## hydroxylated monoclinic ZrO2(-111) surface (4.5 bridging OH/nm²), surface Zr atom (bonded to 6 O, and to N of the adsorbate; 1.1 Å below the adsorbate-free surface's top heavy atom) beside intact adsorbed Zr(NMe2)4, θ = 0.75 nm⁻²
r2SCAN ΔSCF on r2SCAN+rVV10 geometries results
remark: its lab check passed, but had no case like this; a bond of the surface opens; less sure for a transition metal in a compound
ΔBE(Zr 3d5/2) vs. the substrate peak: 0.24 eV
Zr 3d5/2 CLS in the initial-state approximation, relative to the substrate peak: 0.33 eV
Zr 3d5/2 core-level shift from the substrate line (final-state part only): -0.09 eV